When a Ga atom (neighbours O at 1.87, 1.93, 1.98, 1.99 and 2.07 Å; nearest metal Ga at 2.90 Å) in amorphous InGaZnO4 cooled from the melt at 3 K/ps (defect-free, melt-quenched sample 4) is calculated with HSE06 ΔSCF on r2SCAN geometries (remark: not checked against measurements; a learned potential made the glass), the XPS chemical shift ΔEb of the Ga 2p level relative to its mean in the defect-free film is 0.40 eV.
We ran r2SCAN+rVV10 on GeCl4 on p(2×2)-O/Ru(0001), 0.25 ML O in hcp hollows (intact molecule, surface coverage 0.99 nm^-2) (remark: at best metastable, as a reacted form is lower in r2SCAN+rVV10) and found that its adsorption-induced deformation energy of the surface is 0.03 eV, its adsorbate preparation energy is 0.09 eV, its interaction energy between the deformed adsorbate and the deformed surface is -1.04 eV, its ΔEc,nl on adsorption (nonlocal dispersion term) is -0.51 eV, its change in zero-point energy upon adsorption is 0.01 eV and its highest adsorbate harmonic frequency is 445 cm-1.
We ran r²SCAN on the arsenic–boron complex (AsSi–BSi) in α-quartz silicon dioxide (charge state 0, C1 symmetry) (remark: the structure may be metastable in r2SCAN) and found that its mean B–O distance (defect B to 3 O neighbours) is 1.419 Å and its net μ_spin is 0 μB.
When an O atom (bonded to 2 In and 1 Ga; 3.88 Å from the defect) at interstitial H (charge +1; as a hydroxyl; nearest metals In at 2.5 Å, In at 2.5 Å, In at 3.0 Å, In at 3.0 Å and In at 3.0 Å) in amorphous 5:1:3 indium-gallium-zinc oxide is calculated with r²SCAN (remark: such values missed their lab check; a learned potential made the glass; the sign means little, as η is near 1), the oxygen-17 quadrupolar coupling C_Q is -4.38 MHz and the η (EFG) is 0.99.
We ran HSE on a ruthenium interstitial defect (Ru_{i}) in diamond (carbon) and found that its minimum Ru–C interatomic distance in charge state +2 is 1.77 Å, its minimum Ru–C interatomic distance in charge state +1 is 1.75 Å, its minimum Ru–C interatomic distance in charge state 0 is 1.79 Å and its minimum Ru–C interatomic distance in charge state -1 is 1.78 Å.
When the AlHCl/Mo(110) adsorption system is calculated with RPBE//rev-vdW-DF2 (remark: the same calculation in rev-vdW-DF2 missed its lab check; some starts fell apart, so it may be short-lived), the ΔE_form with Al(s) and HCl(g) as reference states is -2.45 eV.
We ran RPBE//rev-vdW-DF2 on the reaction RhCp(CO)2* → Rh(cyclo[CCHCHCHCH])(CO)2* + H* on Al/Rh-terminated RhAl(110) (remark: this method puts whole depositions too far uphill) and found that its energy change of the surface reaction, each species adsorbed on its own is 0.45 eV.
We ran HSE06 + one-dimensional multiphonon theory on an iridium interstitial defect (Ir_{i}) in 4H-carborundum (net spin moment: 1 μB for charge 0, 0 μB for charge -1) (remark: from an extrapolated curve; other routes probably dominate; such values missed their lab check badly, and real capture can be far faster) and found that its hole capture cross section by direct multiphonon emission at 300 K for the defect in charge state -1 is 1.6e-22 cm², its hole capture cross section by direct multiphonon emission at 150 K for the defect in charge state -1 is 7.9e-23 cm², its hole capture cross section by direct multiphonon emission at 450 K for the defect in charge state -1 is 5.1e-22 cm², its hole capture coefficient Cp at 300 K by direct multiphonon capture, initial charge state -1 is 1.5e-15 cm³/s and its apparent activation energy Eσ for hole capture at charge -1, from the cross-section near 300 K is 0.05 eV.
When CH2CNH on the Si-terminated (10-12) surface of TaSi2 is calculated with rev-vdW-DF2, the change in zero-point energy upon adsorption is 0.11 eV, the net Bader charge of the adsorbate is -1.57 e, the change in work function due to adsorption of one adsorbate per 1.53 nm² is -0.48 eV and the largest harmonic frequency of the adsorbed species is 3369 cm-1.
When an anatase TiO2 supercell of 16 formula units with 4 Ti replaced by Al and 2 O vacancies (most stable of the configurations tested, unstressed P-1 structure) is calculated with r2SCAN+rVV10 (remark: not checked against measurements; a lower form of the anatase cell exists), the VBM O fraction is 0.96, the fraction of Ti character at the bottom of the conduction band is 0.91 and the fraction of O character at the bottom of the conduction band is 0.08.
When the reaction Mn* + 2 Cl* + 2 PMe3(g) → Mn vacancy + MnCl2(PMe3)2(g) at a top Mn atom (originally bonded to 5 Cl) on (10-14) facet of MnCl2 (cell area 1.58 nm²) is calculated with RPBE//r2SCAN+rVV10 (remark: not checked against measurements), the overall reaction energy per removed atom is -0.38 eV.
When a Ga atom (bonded to 4 O; 3.14 Å from the defect) at an O vacancy (charge +2; the missing O was bonded to 2 In and 1 Zn; nearest metals In at 2.3 Å, In at 2.4 Å, Zn at 2.8 Å, In at 2.8 Å and In at 3.1 Å) in amorphous 2:1:2 indium-gallium-zinc oxide is calculated with HSE06 on r2SCAN geometries (remark: such values missed their lab check; a learned potential made the glass), the ⁷¹Ga QCC (C_Q) is -10.2 MHz.
When an O atom (bonded to 2 Ga and 2 Zn; 3.07 Å from the defect) at interstitial H (charge -1; as H on metal; nearest metals Ga at 1.6 Å, Zn at 1.8 Å, Ga at 2.9 Å, Ga at 3.2 Å and Zn at 3.2 Å) in amorphous Ga-Zn oxide (Ga:Zn = 2:1) is calculated with LAK on r2SCAN geometries (remark: such values missed their lab check; a learned potential made the glass; usually not the lowest form at this charge; includes a lasting rearrangement of the glass), the oxygen-17 quadrupolar coupling C_Q is 3.02 MHz.
When beta-brass (CuZn) is calculated with LAK (remark: not checked against measurements), the total Fermi surface area, summed over both spins is 42.5 Å⁻², the Fermi velocity averaged over the Fermi surface is 14.1 ×10⁵ m/s and the DOS at EF is 0.234 states/(eV atom).
When an In atom (neighbours O at 2.12, 2.12, 2.13, 2.17, 2.39 and 2.47 Å; nearest metal Ga at 3.19 Å; 4.44 Å from the defect) at an O vacancy (charge +1; the missing O was bonded to 3 Ga; nearest metals Ga at 1.6 Å, Ga at 1.9 Å, Ga at 2.2 Å, In at 3.2 Å and Ga at 3.7 Å) in amorphous In-Ga oxide (In:Ga = 1:2) is calculated with r²SCAN (remark: not checked against measurements; a learned potential made the glass; this method's Ga and In couplings were 30 to 70% too small in two measured radicals; the isotropic part lacks core polarization; this form is never the stable one in HSE06), the ¹¹⁵In hyperfine tensor average (Axx + Ayy + Azz)/3 is 168 MHz, the ¹¹⁵In hyperfine coupling tensor principal component (smallest in magnitude) is 164 MHz, the ¹¹⁵In hyperfine coupling tensor principal component (intermediate in magnitude) is 165 MHz and the ¹¹⁵In hyperfine coupling tensor principal component (largest in magnitude) is 176 MHz.
We ran transition-state theory on optB88-vdW//r2SCAN+rVV10 on the reaction Ru(tmm)(CO)3 → Ru(tmm)(CO)2* + CO (Ru(tmm)(CO)3 = tricarbonyl(trimethylenemethane)ruthenium) at a full inhibitor layer of (dimethylamino)trimethylsilane (bound by SiMe3(NMe2) + H* → SiC3H9* + C2H7N; 2.7 per nm²), less one molecule per cell, on Mo native oxide, modeled as a-MoO3 with 4.1 OH/nm² (10 Pa gas pressure, 1.46 nm² cell) (remark: not checked against measurements; a structure isn't fully relaxed; from a constrained structure, not a true saddle; one patch of a glass that a learned potential made; with estimated vibrations) and found that its base-10 logarithm of the per-site net rate in s⁻¹ at 150 °C, assuming no competing reactions is -9.6, its base-10 logarithm of the per-site net rate in s⁻¹ at 250 °C, assuming no competing reactions is -7.8 and its base-10 logarithm of the per-site net rate in s⁻¹ at 350 °C, assuming no competing reactions is -6.6.
We ran r2SCAN+rVV10 on NH2 on the bare In0.5Ga0.5As(110) surface (intact molecule, surface coverage 0.69 nm^-2) (remark: this method missed its lab check; the alloy is an ordered stand-in) and found that its adsorption energy E_ads (negative = exothermic) is -1.83 eV.
When the aqueous cleavage of the Si-N bond of Si(NH2)2F-NHSiH3 (a cluster model of silicon nitride) by HF with HCl (3 further explicit waters, etchant at 1 mol/L, its parts already together, associative path) is calculated with ωB97M-V/C-PCM//B3LYP-D4 (remark: this method missed its lab check), the ΔG(INT3, adduct) vs. separated reactants at 25 °C is -82.4 kJ mol⁻¹, the G_rel of the 4th TS (2 hydrogen transfers, 25 °C, zero at separated reactants) is -63.4 kJ mol⁻¹, the ΔG for forming the fourth intermediate, an adduct, from the isolated reactants at 25 °C is -152.1 kJ mol⁻¹, the Gibbs free energy of the fifth transition state (Si–N bond cleavage) relative to the separated reactants at 25 °C is -125.2 kJ mol⁻¹ and the relative free energy of the product complex (PC) at 25 °C, with the sum of the isolated reactants set to zero is -138.5 kJ mol⁻¹.
We ran r2SCAN+rVV10 on a surface O atom (bonded to 2 Hf, and to Hf of the adsorbate; 0.4 Å below the adsorbate-free surface's top heavy atom) beside the adsorbed product of the step N-H* + HfCl4 → N-HfCl3* + HCl on aminated monoclinic HfO2(001), with 3.8 bridging NH2 and 3.8 bridging OH per nm² (coverage 0.95 per nm²) (remark: the surface is metastable, as it has a lower form; the product may have lower forms) and found that its min. O-Hf bond distance is 2.06 Å, its O-Hf bond length (max) is 2.11 Å and its d(O–Hf_ads) is 2.10 Å.
We ran r2SCAN+rVV10 on the reaction SiH3Cl(g) → SiH3* + Cl* (dissociative adsorption; the two halves go to facing atoms of two dimer rows) at whichever two nearby dimer atoms give the lowest path (bare Si and bare Si) on 2×1-reconstructed clean Si(001) (surface supercell of 2.36 nm²) and found that its ZPE correction to the adsorption energy of the unreacted adsorbed state is 0.03 eV.
We ran scalar-relativistic ωB97M-V on a two-atom system of uncharged Ni and Y in free space (lowest state identified, atoms colliding head-on, vs. initial relative kinetic energy) (remark: not checked against measurements) and found that its classical turning point at 1 eV is 1.696 Å, its classical turning point at 3 eV is 1.602 Å, its classical turning point at 10 eV is 1.436 Å, its classical turning point at 30 eV is 1.243 Å, its classical turning point at 100 eV is 1.007 Å and its classical turning point at 300 eV is 0.800 Å.
When the dissociation of adsorbed CCHCHCO into adsorbed CCHCHC and O on Ni(111) is calculated with harmonic transition-state theory on r2SCAN+rVV10//rev-vdW-DF2 (remark: the same calculation in rev-vdW-DF2 missed its lab check on barriers), the log10 of the forward rate coefficient in s⁻¹ at 200 °C is 2.1, the log10 of the forward rate coefficient in s⁻¹ at 300 °C is 4.0, the log10 of the forward rate coefficient in s⁻¹ at 400 °C is 5.3 and the log10 of the reverse rate constant in s⁻¹ at 300 °C, per site at unit coverages is 0.6.
We ran PBEsol + SOC + Landauer transport on the Σ9 (221)[1-10] symmetric tilt grain boundary in rock-salt TaC (remark: the same calculation in r2SCAN missed its lab check on pure metals' clean boundaries) and found that its area-specific resistance is 1.34 fΩ m², its R̄ is 60.0 % and its ballistic Landauer conductance per unit area is 0.4467 ×10¹⁵ S/m².
We ran DD-RSH-CAM on Sc on Zn's site in wurtzite ZnO in P63mc and found that its minimum Sc–O interatomic distance in charge state +1 is 1.97 Å and its Sc off-site displacement, q = +1 is 0.03 Å.
We ran rev-vdW-DF2//r2SCAN+rVV10 on initially bare Pd(111), after adsorbing 15.3 H per nm² (0.79 nm² cell) (remark: its electronic state is in doubt; r2SCAN+rVV10 missed its lab check on level shifts; r2SCAN+rVV10's magnetism here may be an artefact) and found that its vacuum level relative to the Fermi level is 5.54 eV and its change in work function from the unmodified surface is 0.04 eV.
When the surface step Al(CH3)3I* + TaI4* → Al(CH3)2I* + Ta(CH3)I4* on the aluminum-terminated (110) face of Al3Ta is calculated with RPBE//rev-vdW-DF2 (remark: this method puts whole depositions too far uphill), the energy change of the surface reaction, each species adsorbed on its own is 0.65 eV.
When gaseous SnMe3(SiMe3) (name: trimethyl(trimethylsilyl)tin) is calculated with ωB97M-V without VV10//ωB97X-D3(BJ) (remark: not checked against measurements), the electronic contribution to the mean static polarizability is 21.9 Å3.
When a sodium interstitial defect (Na_{i}) in diamond-cubic germanium in Fd-3m (defect charge +1, concentration 1e20 cm⁻³, carrier-phonon scattering not included) is calculated with HSE06 (partly with r2SCAN force constants) + T-matrix and Boltzmann transport (remark: the same calculation in r2SCAN missed its lab check on dopants that give free carriers), the lattice thermal conductivity κL at 300 K for a boundary mean free path of 20 nm is 6.82 W m⁻¹ K⁻¹, the lattice thermal conductivity κL at 300 K for a boundary mean free path of 100 nm is 14.2 W m⁻¹ K⁻¹ and the lattice thermal conductivity κL at 300 K for a boundary mean free path of 1000 nm is 27.6 W m⁻¹ K⁻¹.
We ran GGA-PBEsol on O-deficient, Ca-doped monoclinic ZrO2 (P21/c), 3.12% of cation sites holding Ca and 1.56% of O sites empty for charge neutrality (+1% biaxial strain relative to the polar phase's (001) plane, lowest-energy orientation for this phase, one Zr31CaO63 SQS cell) (remark: not checked against measurements) and found that its min(apc, bpc, cpc) is 5.105 Å, its intermediate axis length of the pseudocubic unit cell is 5.259 Å and its length of the longest pseudocubic cell edge is 5.312 Å.
We ran r2SCAN+rVV10 on rescaled rev-vdW-DF2 geometries on migration of the H atom deeper into Rh at its (111) surface (H coverage 1.8 × 10¹⁴ cm⁻², on-surface → subsurface (to 2.15 Å depth), lowest-energy site for each) (remark: the slab may have a lower magnetic state) and found that its overall energy barrier without zero-point correction is 0.81 eV.
We ran r2SCAN+rVV10 on a shorted metal-ferroelectric-metal structure of Pca2_1 Hf0.5Zr0.5O2(001) with W(110) as top and bottom electrodes (8 cation layers, chemically ordered alloy, body-centered cubic W strained into lattice match with the film, sharp-interface monodomain model, P relative to Fm-3m fluorite, top-interface F excess of 1/2 per terminating cation, polarized from bottom to top) (remark: not checked against measurements) and found that its P⊥ (E = 0, mid-film structure, vs. cubic fluorite) is 60.1 μC/cm2, its displacement field D in the middle of the film is 60.8 μC/cm2, its out-of-plane lattice strain in the center of the film relative to bulk under the same in-plane strain is -0.4 % and its average out-of-plane polar cation–anion displacement in the bulk is 0.29 Å.
When a full inhibitor layer of methanesulfonic acid (bound by MeSO3H + OH* → CH3SO3* + H2O) on a-Al2O3 with a surface OH coverage of 7.2 per nm² (supercell area 1.11 nm², surface density 3.6 molecules per nm²) is calculated with r2SCAN+rVV10 (remark: one patch of a glass that a learned potential made; the slab has a lower form), the maximum pinhole diameter after loss of the most weakly bound molecule is 4.9 Å, the projected vdW area of the molecules per unit surface area, overlaps counted once is 0.78, the maximum opening diameter is 1.8 Å and the mean z_top of the molecules above the surface is 2.6 Å.